According to r²SCAN+rVV10, CdCs4P2 [R-3m] has a net moment of 0.00 μB/atom. At the DFT-r2SCAN level, CoGeMnPt [F-43m] shows a net moment of 1.50 μB/atom. According to DFT-r2SCAN, Au2Gd2Mg [P4/mbm] has a net moment of 3.05 μB/atom. According to DFT-r2SCAN, IrO3Sr [R-3c] has a net moment of 0.20 μB/atom.